Q: What does r2SCAN meta-GGA give for IrRhPt10 [C2/m] (+4.5% biaxial strain in the (001) plane, other dimensions held)?
A: The DOS within ~0.4 eV of EF is 1.615 states/eV per atom, the strain energy is 97.60 meV/atom and the mean in-plane stress σ∥ (positive = tensile) is 20.28 GPa.

Q: What does GGA-PBEsol give for trigonal SrCa2Sb2 [P-3m1, No. 164]?
A: The ε(0) is 14.3.

Task: estimate the GGA-PBEsol result for orthorhombic Zn3SnS2Se2 [Cmmm, No. 65] (remark: without LO-TO splitting).
Answer: ω_max(Γ) 242 cm-1

Q: What does GGA-PBEsol give for orthorhombic CaLaAgSeTe2 [Cmcm, No. 63]?
A: The hole conductivity effective mass (directional harmonic mean) is 0.495 m₀, the Hill shear modulus is 20.57 GPa, the E_Hill is 53.73 GPa, the Voigt-Reuss-Hill Poisson ratio ν_VRH is 0.306 and the isotropic aggregate VP is 3.465 km/s.

Q: What does PET-OMat-S (machine-learned potential) give for trigonal YPd2As2 [P-3m1, No. 164]?
A: The ΔHf is -0.79 eV/atom.

Q: What does DFT-LDA give for MoSi2-type Ti2Pd (uniaxial [100] strain of -0.75%)?
A: The computed VBM–CBM gap is 0.00 eV.

Q: What does HSE06 hybrid DFT give for orthorhombic BAl2N3 [Cmc2_1, No. 36]?
A: The computed VBM–CBM gap is 6.05 eV.

Q: What does HSE06 hybrid DFT give for monoclinic Ag2CdSnS2Se2 [C2, No. 5]?
A: The ΔHf is -0.44 eV/atom.